Calculated properties

| formula | functional | C-H distance in the transition state (breaking bond) [Å] | magnitude of the transition state's imaginary frequency (rigid slab) [cm-1] | net Bader charge on the adsorbate in the transition state [e] | zero-point correction to the forward barrier [eV] |
|---|---|---|---|---|---|
| elementary step cyclo[CCHCHCHCHCH]* → cyclo[CCCHCHCHCH]* + H* on the Ru(101̄5) surface | rev-vdW-DF2 | 1.62 | 856 | -0.81 | -0.17 |